Simulation summary

[ωB97X-D3(BJ)] gaseous Rh(O2CH)⁻, quartet, anion of: (formato)rhodium (remark: a ground state's spin is unsure): Hirshfeld charge on Rh = -0.33 e, Hirshfeld charge on the formato ligand = -0.67 e, Hirshfeld spin population ρ_spin(Rh) = 2.89, Hirshfeld spin population on the formato ligand = 0.11
[r²SCAN ΔSCF] amorphous InGaZnO4 of low density (5.53 g/cm³), O atom (neighbours Zn at 1.95 Å (which has 4 O), Zn at 1.95 Å (4 O), Zn at 2.02 Å (4 O), Zn at 2.04 Å (4 O); 3.45 Å from the defect) at an O vacancy (charge 0; the missing O was bonded to 1 In, 1 Ga and 1 Zn; nearest metals Zn at 1.4 Å, Ga at 1.7 Å, In at 1.9 Å, Zn at 2.8 Å and Zn at 3.4 Å) (remark: not checked against measurements; a learned potential made the glass): O 1s core-level binding energy shift relative to the O average in the defect-free film = 0.03 eV
[ωB97M-V/SMD//B3LYP-D4 with 12 explicit outer waters] C₃H₁₁N₂⁺ = C₃H₁₀N₂ + H⁺ in aqueous solution, ligand, in any protonation state: 1,3-diaminopropane (remark: the method's mean absolute error on like measurements is 1.1 log units): ionisation constant pKa at 25 °C = 9.7, standard molar Gibbs energy of reaction at 25 °C = 55.4 kJ mol⁻¹
[r²SCAN+rVV10] α-cristobalite SiO2(101) with 4.9 single silanols per nm², etch step (*O)3SiF + CF4(g) → (*O)2SiF2 + *OCF3 (CF4 breaking the Si-O back bond), 1.63 nm² cell: Si-F distance at the transition state (a bond that the reaction forms) = 1.69 Å, O-C distance at the transition state (a bond that the reaction forms) = 2.34 Å, fluorine–carbon separation in the transition state for the bond that breaks = 2.23 Å, silicon–oxygen separation in the transition state for the bond that breaks = 1.75 Å, lower bound on the magnitude of the TS imaginary frequency = 213 cm⁻¹
[r²SCAN-D4/SMD//B3LYP-D4 with no outer waters] aqueous conversion of [Co(CH3S)(H2O)5]⁺ (octahedral, quartet, ligand bound by 1 thiol S) to [Co(CH3S)(H2O)4]⁺ (trigonal bipyramidal, quartet, ligand bound by 1 thiol S), balanced by liquid water; ligand, in any protonation state: methanethiolate (remark: not checked against measurements): ΔG° at 25 °C = 2.3 kJ mol⁻¹
[r²SCAN-D4//PBE0-D3(BJ)] gas-phase reaction ZrH4 + HF → ZrH3F + H2 (remark: not checked against measurements): ΔrH(298 K) = -252.3 kJ mol⁻¹
[DFT-PBEsol] layered Ruddlesden-Popper perovskite Sr₄Zr₃O₁₀, stress-free, space group P21/c, the ideal Ruddlesden-Popper cell's axes a ≤ b, single domain at 0 K and fixed strain (remark: the Ruddlesden-Popper cell can't hold tilts that may lower it): static dielectric tensor component ε_aa = 34.2, static κ along the b axis = 34.2, static dielectric constant along c = 22.2
[DFT-r2SCAN] beta-Si3N4 [P63/m], B on Si's site next to a vacancy of N, charge +2, on the N site with 3 Si at 1.73 Å (remark: such values missed their lab check; the frozen core may make Si's shifts 10 to 20% too large): initial-state Si 2p core-level binding-energy shift relative to the perfect crystal, averaged over 2 atoms 2.9 Å from the defect center = 0.89 eV, Si 2p binding energy shift relative to defect-free bulk in the initial-state approximation (single atom 3.1 Å from the defect centre) = 1.79 eV, initial-state ΔE_B(Si 2p) w.r.t. perfect crystal (avg. of 2 atoms at r = 3.2 Å from defect center, lower-valued of 2 site types at this r) = 0.73 eV, initial-state Si 2p core-level binding energy shift relative to the pristine crystal for an atom 3.2 Å from the defect center (higher value of 2 inequivalent site types at that distance) = 1.76 eV, initial-state Si 2p core-level binding-energy shift relative to the perfect crystal, averaged over 2 atoms 3.4 Å from the defect center = 0.67 eV
[HISS] 4H-SiC [P6₃mc], V(Si)–F(C) complex, h site of Si, k site of C, net magnetization 1 μB in the -2 charge state and 0 μB in the -3 charge state, -3 charge state in a metastable structure (remark: this method missed its lab check): ε(−2/−3) − E_v = 3.27 eV, E_c − ε(−2/−3) = 0.41 eV
[DFT-r2SCAN] an O vacancy with 2 La in place of 2 Hf beside it near the interface of amorphous HfO2 on amorphous In2O3, 5.4 Å into the amorphous HfO2 from interface 1 (remark: one site in one model; a metastable level in HSE06; the same calculation in HSE06 missed its lab check): thermodynamic charge-state transition energy (+2/+1) measured from the valence band top of amorphous In₂O₃ = 0.80 eV, thermodynamic charge-state transition energy (+1/0) measured from the valence band top of amorphous In₂O₃ = 0.07 eV
[ωB97X-D3(BJ)] gaseous RuH(Si(OSiH3)3)(chd)(CO)2, chd: 1,3-cyclohexadiene: permanent electric dipole moment (μ) = 2.81 D
[transition-state theory on rev-vdW-DF2//r²SCAN+rVV10] amorphous HfO₂ film surface with an areal OH density of 6.7/nm², tetrakis(dimethylamido)hafnium adsorbed on a full inhibitor layer of (dimethylamino)trimethylsilane (bound by SiMe3(NMe2) + H* → SiC3H9* + C2H7N; 2.5 per nm²), less one molecule per cell,, 1.19 nm² supercell, gas pressure 10 Pa (remark: not checked against measurements; one patch of a glass that a learned potential made; with estimated vibrations): log10 of the fractional coverage of physisorbed or chemisorbed intact molecules in equilibrium with the gas at 250 °C, not counting reactions = -7.4